First-principles data

compound; symmetry; system; theory; result
ZrTiSn2S8; -; sheet; DFT (PBE); E_mix (reference: ZrSnS4 and TiSnS4 sheets of the same type) 3.216 meV per atom
(11-20)-oriented AgF4Y surface; R-3m, rhombohedral; 4.0-Å-thick slab; DFT-LDA; ionization potential 6.90 eV
Pb4S2SeTe; P2/m; -; DFT (PBE); "cell length a 7.593 Å; lattice parameter b 4.382 Å; cell parameter along the c axis 7.613 Å"
ordered SnSi1.5Ge1.5C; R3m, rhombohedral; -; DFT-LDA; heat of formation 0.48 eV/atom